First-principles data

According to DFT-r2SCAN, WO3 (Pbcn) has a lowest zone-centre optic mode frequency (negative when imaginary) of -32.64 cm⁻¹. According to DFT-PBEsol, Al2BGa3N6 (P3m1, #156) has a lowest zone-centre optic mode frequency (negative when imaginary) of 82.86 cm⁻¹, a mean clamped-ion dielectric constant of 5.353, an isotropically averaged refractive index n(λ → ∞) of 2.314 and a birefringence n_∥ − n_⊥ relative to the optic axis of -0.025. At the DFT-PBEsol level, LaNPdSi (P4/nmm, #129) shows a lowest zone-centre optic mode frequency (negative when imaginary) of 105.8 cm⁻¹, a 300 K lattice-scattering resistivity in the basal plane of 29.29 μΩ-cm, an e-ph resistivity at 300 K (I ∥ c) of 25.62 μΩ-cm, an electron-phonon coupling strength λ of 0.375 and a mean free path l_e of conduction electrons at 300 K of 6.539 nm. At the r2SCAN+D3(BJ) level, K3LiO2 (Ibam, #72) shows a lowest zone-centre optic mode frequency (negative when imaginary) of 50.88 cm⁻¹, a mean clamped-ion dielectric constant of 2.891 and an isotropically averaged refractive index n(λ → ∞) of 1.700. At the SevenNet-l3i5 (machine-learned potential) level, RbLiI2O6 (Pm) shows a lowest zone-centre optic mode frequency (negative when imaginary) of 36.65 cm⁻¹. According to DFT-r2SCAN, AgKO2 (C2/m, #12) has a lowest zone-centre optic mode frequency (negative when imaginary) of 106.0 cm⁻¹. According to rVV10, As2Sn2Te5 (P-3m1, #164) (+1% (0001) biaxial strain) has a lowest zone-centre optic mode frequency (negative when imaginary) of -48.33 cm⁻¹. At the DFT-PBEsol level, H4KMgRb (I4mm, #107) (P = 15 GPa) shows a lowest zone-centre optic mode frequency (negative when imaginary) of 117.6 cm⁻¹, a mean clamped-ion dielectric constant of 3.695, an isotropically averaged refractive index n(λ → ∞) of 1.922 and a birefringence n_∥ − n_⊥ relative to the optic axis of -0.018. At the DFT-r2SCAN level, AlB4N4P (R3m, #160) (shear strain of +3.6% between the [11-20] and [1-100] directions) shows a lowest zone-centre optic mode frequency (negative when imaginary) of 168.3 cm⁻¹. At the DFT-r2SCAN level, IMgO6Tl (P312, #149) shows a lowest zone-centre optic mode frequency (negative when imaginary) of 99.18 cm⁻¹. At the DFT-PBEsol level, O3TiZn (Pnma, #62) (in the ZnZrO3 lattice) shows a lowest zone-centre optic mode frequency (negative when imaginary) of -234.1 cm⁻¹ and an isotropically averaged refractive index n(λ → ∞) of 2.678. According to MACE-MPA-0+D3(BJ) (machine-learned potential), K2SICl3Br2 (Fmm2) has a lowest zone-centre optic mode frequency (negative when imaginary) of -39.12 cm⁻¹. At the DFT-r2SCAN level, BaO4Pb3 (I4mm, #107) (remark: doubtful: it relaxed to a cell whose proportions differ from the given one's by over 8%) shows a lowest zone-centre optic mode frequency (negative when imaginary) of 59.60 cm⁻¹. At the DFT-PBEsol level, CuGe2HfPd (I-4m2, #119) shows a lowest zone-centre optic mode frequency (negative when imaginary) of 88.48 cm⁻¹. According to DFT-HSE06, NbVAl2 (I4/mmm) has a lowest zone-centre optic mode frequency (negative when imaginary) of 200.7 cm⁻¹. At the DFT-PBEsol level, CaO3Zn2 (P31m, #157) shows a lowest zone-centre optic mode frequency (negative when imaginary) of 99.31 cm⁻¹, a mean clamped-ion dielectric constant of 4.353 and an isotropically averaged refractive index n(λ → ∞) of 2.086. According to PET-OMat-S+D3(BJ) (machine-learned potential), KLi2As (R3m) has a lowest zone-centre optic mode frequency (negative when imaginary) of 64.59 cm⁻¹, a mean κ_lat (T = 300 K) of 3.013 W/mK, a lattice thermal conductivity perpendicular to the c axis at 300 K of 3.702 W/mK, a lattice thermal conductivity in the c direction at 300 K of 1.636 W/mK and an isotropic average of the lattice thermal conductivity tensor at 300 K in the absence of isotopic disorder of 3.033 W/mK. According to rVV10, GePTe3 (R-3) has a lowest zone-centre optic mode frequency (negative when imaginary) of 36.20 cm⁻¹. At the DFT-HSE06 level, L12 InPt3 (+1.5% uniaxial strain parallel to [111]) shows a lowest zone-centre optic mode frequency (negative when imaginary) of 100.1 cm⁻¹. According to DFT-HSE06, Li2S2Se2SiZn (C2, #5) has a lowest zone-centre optic mode frequency (negative when imaginary) of 83.68 cm⁻¹. At the rVV10 level, O4Pb3Zn (Pmm2, #25) (in the ZnSn3O4 lattice) shows a lowest zone-centre optic mode frequency (negative when imaginary) of 48.03 cm⁻¹. At the DFT-r2SCAN level, BiO2 (C2/c, #15) (-0.8% uniaxial strain parallel to [100]) shows a lowest zone-centre optic mode frequency (negative when imaginary) of 56.57 cm⁻¹. According to DFT-r2SCAN, Cr6Hf2Ta3Zr (Cmmm, #65) has a lowest zone-centre optic mode frequency (negative when imaginary) of 91.41 cm⁻¹. According to DFT-PBEsol, Ag3Ga2Sr (P6/mmm, #191) has a lowest zone-centre optic mode frequency (negative when imaginary) of 60.15 cm⁻¹, a 300 K lattice-scattering resistivity in the basal plane of 31.16 μΩ-cm, an e-ph resistivity at 300 K (I ∥ c) of 17.86 μΩ-cm, an electron-phonon coupling strength λ of 0.539 and a mean free path l_e of conduction electrons at 300 K of 5.777 nm.